Simulation summary

a-InGaZnO$_{4}$ at a low density of 4.75 g/cm³, In atom (neighbours O at 2.11, 2.13, 2.16 and 2.31 Å; nearest metal Zn at 2.77 Å; 2.84 Å from the defect) with the most spin in its sphere at an O vacancy (charge +1; the missing O was bonded to 2 In, 1 Ga and 1 Zn; nearest metals Ga at 1.9 Å, Zn at 2.4 Å, In at 2.7 Å, In at 2.8 Å and Zn at 3.4 Å)
functional: HSE06 on r²SCAN geometries
remark: not checked against measurements; a learned potential made the glass; this method's Ga and In couplings were 30 to 70% too small in two measured radicals; the isotropic part lacks core polarization; this form is never the stable one in HSE06
isotropic hyperfine parameter a for In-115: 3012 MHz
¹¹⁵In hyperfine interaction along the principal axis of weakest coupling: 2925 MHz
¹¹⁵In HFCC (intermediate-magnitude principal component): 2933 MHz
¹¹⁵In hyperfine interaction along the principal axis of strongest coupling: 3178 MHz